Computed values

formula & space group & case & method & Co–O distance in the lowest-energy configuration found [Å] \\
\hline
cubic Cu & Fm-3m & interstitial O paired with Co substituting for Cu, periodic simulation cell of 108 sites & r²SCAN & 1.91 \\